Calculations on a sheet of MnNi2S6 [C2/m] (2 layers) with DFT-HSE06 yield a net moment of 0.3 μB per atom.

Calculations on ZnCd2MgO4 [C2/m, No. 12] with DD-r2SCANH+SOC yield a calculated widest gap near the Fermi level of 2.897 eV and a calculated gap between filled and empty levels of 2.897 eV.

Calculations on a ZnPd4Pt4(110) slab [I4/mmm, No. 139] (11.6 Å thick film) with DFT (LDA) yield a work function of 5.5 eV.

With SCAN, we obtain for NaReO4 [I41/a] (remark: doubtful: it includes the strain energy of another functional's geometry) an energy of formation of -1.9 eV per atom. In experiments on it, the formation enthalpy is -249.4 kcal/mol (298 K).